cubic BiSnPd4 (F-43m) by PET-MAD-S 1.6 (machine-learned potential) => lowest zone-centre optic mode frequency (negative when imaginary) -91.85 cm^-1
cubic Co4AlNb (F-43m) by PBEsol+DMFT => highest long-lived on-site d-electron moment in the paramagnetic (PM) phase 0.243 Bohr magnetons, largest instantaneous d-shell magnetic moment 1.743 Bohr magnetons, quasiparticle mass enhancement 1.460